At the r2SCAN+rVV10 level, polar orthorhombic (Pca21) ZrO2 with Sn on 6.25% of the cation sites ((111) film at -2% biaxial strain, one quasi-random Zr30Sn2O64 cell, uniform polarization reversal with the polar and spacer layers swapping roles) shows a V‡ per cation site of 33.55 Å^3 and a computed band gap E$_g$ (at the transition state) of 4.36 eV. According to r2SCAN+rVV10, polar orthorhombic Hf$_{0.5}$Zr$_{0.5}$O$_2$ (space group 29) with cation-site K at 6.25% and compensating O vacancies on 4.69% of the O sublattice (zero stress, one Hf$_{15}$Zr$_{15}$K$_2$O$_{61}$ special quasirandom structure (SQS)) (remark: a more distorted form of the stress-free polar phase is lower) has a volume/cation of 33.89 Å^3 and a mean polar off-site displacement of the anion sublattice from fluorite of 0.301 Å. According to r2SCAN+rVV10, rocksalt Al$_{0.75}$Sc$_{0.25}$N with compensating vacancies on 2.08% of the cation sites and on 2.08% of the N sites (zero stress, one Al$_{35}$Sc$_{12}$N$_{47}$ special quasirandom structure (SQS)) has a volume/cation of 18.21 Å^3. According to r2SCAN+rVV10, polar orthorhombic (Pca21) Hf$_{0.25}$Zr$_{0.75}$O$_2$ with Ti on 6.25% of the cation sites (unstressed, a single quasi-random Zr$_{23}$Hf$_7$Ti$_2$O$_{64}$ supercell, uniform P reversal in which polar and spacer layers trade places) (remark: another path to the same state is lower) has a V‡ per cation site of 35.71 Å^3 and a computed band gap E$_g$ (at the transition state) of 3.89 eV.